Calculated properties

Al₂NP [R3m, rhombohedral] by PET-OMAD-S (machine-learned potential) -> formation energy -0.7 eV per atom
ZrSnSe₄ [I4̄, tetragonal] by LDA -> formation energy -0.6 eV per atom